[rev-vdW-DF2] zincblende BP (remark: not checked against measurements): harmonic enthalpy of formation at 298 K (from α-boron and black phosphorus) = -0.441 eV/atom
[RPBE//rev-vdW-DF2] alpha-WCl₆ (remark: not checked against measurements; has imaginary modes): harmonic enthalpy of formation at 298 K (from solid W and Cl2 gas at 1 bar) = -0.774 eV/atom
[r²SCAN+rVV10//rev-vdW-DF2] B1 ZrC (remark: not checked against measurements): harmonic enthalpy of formation at 298 K = -1.070 eV/atom
[RPBE//rev-vdW-DF2] rhombohedral W₂N (space group R3̄m, no. 166) (remark: not checked against measurements): harmonic enthalpy of formation at 298 K (from solid W and N2 gas at 1 bar) = -0.033 eV/atom
[optB88-vdW//rev-vdW-DF2] triclinic MoOBr₄ (space group P1̄, no. 2) (remark: not checked against measurements; has imaginary modes): harmonic enthalpy of formation at 298 K (from solid Mo and O2 gas at 1 bar and Br2 gas at 1 bar) = -1.086 eV/atom
[r²SCAN+rVV10//rev-vdW-DF2] γ-brass Ni₂Zn₁₁ (remark: not checked against measurements): harmonic enthalpy of formation at 298 K = -0.171 eV/atom
[rev-vdW-DF2] hexagonal TiP (space group P6₃/mmc, no. 194) (remark: not checked against measurements): harmonic enthalpy of formation at 298 K (from solid Ti and black phosphorus) = -1.249 eV/atom
[rev-vdW-DF2] C36 NbZn₂ (remark: not checked against measurements): harmonic enthalpy of formation at 298 K = -0.158 eV/atom